Simulation summary

α-cristobalite SiO<sub>2</sub>(101) surface with 4.9 single silanol groups per nm², band of the O-H stretch of weakly hydrogen-bonded OH bonded to Si (the lower in wavenumber of 2 such; 3 modes per cell) at the reacting site before the step O-SiMe3* + WF6 → O-WF5* + SiMe3F (earlier: SiMe3(NMe2) binds at O-H and loses NMe2 as HNMe2), cell area 1.6 nm² by r2SCAN+rVV10 (remark: such values missed their lab check in r2SCAN+rVV10) => harmonic vibrational frequency (intensity-weighted average) 3692 cm^-1, harmonic wavenumber with deuterium substituted for hydrogen 2689 cm^-1
(0001)-oriented β-Si<sub>3</sub>N<sub>4</sub> with 6.0 NH<sub>2</sub> and 6.0 NH surface species per nm², band of the rock of CH3 bonded to N (the 3rd highest in wavenumber of 3 such; 4 modes per cell) at the reacting site before the step N-Hf(NH2)(NMe2)2* + NH3 → N-Hf(NH2)2(NMe2)* + HNMe2 (earlier: Hf(NMe2)4 binds at N-H and loses NMe2 as HNMe2, then NH3 replaces the grafted group's NMe2 with NH2, releasing HNMe2), cell area 1.5 nm² by PBEsol (remark: such values missed their lab check in r2SCAN+rVV10) => harmonic vibrational frequency (intensity-weighted average) 1035 cm^-1
InGaZnO<sub>4</sub> (amorphous, surface OH: 6.9 nm⁻²), band of the bend of OH bonded to Ga and In (the lower in wavenumber of 2 such; one mode per cell) at the reacting site after the step O-H* + O-MoO2Cl* → (O)2MoO2* + HCl (earlier: MoO2Cl2 binds at O-H and loses Cl as HCl), cell area 1.2 nm² by rev-vdW-DF2 (remark: such values missed their lab check in r2SCAN+rVV10; one small patch, and a learned potential made the glass; the product may have lower forms) => harmonic vibrational frequency 741 cm^-1
hexagonal La2O3 [P-3m1], Si on La's site next to Y on La's site, charge +1, C1 but nearly Cs symmetry, local vibrational mode: the highest of 4, mainly a stretch of O-Si by RPBE at r2SCAN's lattice (remark: its lab check passed, but had no case like this) => harmonic frequency 848 cm^-1
Ge(100)-(2×1), with one SH and one H on each dimer, and every SH on the same side of the row, band of the torsion of SH bonded to Ge (one mode per cell) at the reacting site after the step S-H* + SiMe3(NMe2) → S-SiMe3* + HNMe2, 1.3 nm² cell by r2SCAN+rVV10 (remark: the product may have lower forms) => harmonic vibrational frequency 346 cm^-1, harmonic wavenumber with deuterium substituted for hydrogen 248 cm^-1
aminated monoclinic HfO2(001), with 3.8 bridging NH2 and 3.8 bridging OH per nm², band of the bend of OH bonded to two Hf and Mo (the higher in wavenumber of 2 such; one mode per cell) at the reacting site after the step N-H* + MoO2Cl2 → N-MoO2Cl* + HCl, 1.1 nm² cell by rev-vdW-DF2 (remark: such values missed their lab check in r2SCAN+rVV10; the product may have lower forms) => harmonic vibrational frequency 930 cm^-1
rutile GeO2 [P42/mnm], Ga on Ge's site next to N on O's site, charge +4, C1 symmetry, local vibrational mode: the highest of 2 found about its light atoms, mainly a stretch of O-N by PBEsol at r2SCAN's lattice (remark: its lab check passed, but had no case like this) => harmonic frequency 1240 cm^-1
cubic Y2O3 [Ia-3], interstitial H next to interstitial O, charge -1, C1 symmetry, local vibrational mode: the highest of 5, mainly a stretch of O-H by PBEsol at r2SCAN's lattice (remark: rough, as the stretch pulls hard on its neighbours) => harmonic frequency 2331 cm^-1
otherwise H-terminated Si(110), band of the Si-H stretch of SiH bonded to three Si (one mode per cell) beside the reacting site before the step SnH4(g) → SnH3* + H* (at two bonded surface atoms (bare Si and bare Si)), cell area 1.3 nm² by r2SCAN+rVV10 => harmonic vibrational frequency 2140 cm^-1, anharmonic vibrational frequency in the Morse approximation 2059 cm^-1, harmonic wavenumber with deuterium substituted for hydrogen 1539 cm^-1
bare ruthenium (0001) substrate, band of the antisymmetric deformation of CH3 bonded to two Ru (the lower in wavenumber of 2 such; one mode per cell) at the reacting site after the step AlMe3 → AlMe2* + Me*, cell area 1.0 nm² by rev-vdW-DF2 (remark: such values missed their lab check in r2SCAN+rVV10; the product may have lower forms) => harmonic vibrational frequency 1225 cm^-1
4H-carborundum, C<sub>i</sub>–Mg<sub>Si</sub> pair, 4H polytype, charge +1, Cs symmetry, local vibrational mode: the 2nd highest of 8 by PBEsol at r2SCAN's lattice (remark: may lie within the host's longitudinal optical band) => harmonic frequency 971 cm^-1
ZB indium monophosphide, O<sub>P</sub>–Be<sub>In</sub> pair, charge +2, Cs symmetry, further mode above the host's phonon bands: the 3rd highest of 4, largest on a P with 4 In as neighbours by r2SCAN => harmonic frequency 356 cm^-1
(0001)-oriented α-Al<sub>2</sub>O<sub>3</sub> with a hydroxylated surface (15.3 bridging OH sites/nm²), band of the O-H stretch of hydrogen-bonded OH bonded to three Al (one mode per cell) at the reacting site after the step O-SiMe3* + Al2Me6 → O-Al2Me5* + SiMe4 (earlier: SiMe3(NMe2) binds at O-H and loses NMe2 as HNMe2), cell area 1.4 nm² by r2SCAN+rVV10 (remark: such values missed their lab check in r2SCAN+rVV10; the product may have lower forms) => harmonic vibrational frequency 3209 cm^-1, harmonic wavenumber with deuterium substituted for hydrogen 2337 cm^-1
cubic scandium sesquioxide, H<sub>i</sub>–Va<sub>O</sub> pair, charge 0, C1 symmetry, local vibrational mode: the 2nd highest of 2 by HSE06 at r2SCAN's lattice (remark: the H fills the vacancy) => harmonic frequency 1006 cm^-1
Ir(111), with a quarter layer of O in fcc hollows (2×2), gain peak (mostly the symmetric C-H stretch of CH3 bonded to Pt) in the infrared difference spectrum (after less before, reacting groups only, field normal to the surface, 20 cm-1 line width) of the step Pt(MeCp)Me3 → C9H15Pt* + H* (Pt(MeCp)Me3 dissociates at a C-H bond of the ring's methyl), 1.0 nm² cell by r2SCAN+rVV10 (remark: such values missed their lab check in r2SCAN+rVV10; the product may have lower forms) => harmonic vibrational frequency 3024 cm^-1
rutile SnO2 [P42/mnm], Al on Sn's site next to N on O's site, charge +4, C1 symmetry, local vibrational mode: the 3rd highest of 6 found about its light atoms, mainly a stretch of O-Al by RPBE at r2SCAN's lattice (remark: its lab check passed, but had no case like this; the defect has a further local mode, which wasn't calculated) => harmonic frequency 835 cm^-1